formula	case	method	bond length d_Si–Cl in the product for the bond formed in the reaction [angstrom]	bond length d_Si–H in the product for the bond formed in the reaction [angstrom]
silicon (100) surface in the 2×1 reconstruction with one chlorine atom at each end of every dimer	etch step (*Si)2(*SiCl)SiCl + HCl(g) → (*Si)(*SiCl)SiCl2 + *SiH (HCl breaking the Si-Si back bond; biaxially strained by -2%), 1.14 nm² surface cell	r2SCAN+rVV10	2.06	1.49